Calculations on monoclinic AgCuSnTe3 (space group P21/m) with r2SCAN+rVV10 yield an atomic volume of 26.0 Å3/atom.

Calculations on rhombohedral ScIn3S6 (space group R-3) with r2SCAN+rVV10 yield a calculated minimum direct band gap of 1.82 eV.

With r2SCAN+rVV10, we obtain for tetragonal AgInSiSe4 (space group I-4) a calculated minimum direct band gap of 1.73 eV.

Calculations on tetragonal Sr2Zn5Ga3 (space group P-4m2) with r2SCAN meta-GGA yield an atomic volume of 20.2 Å3/atom.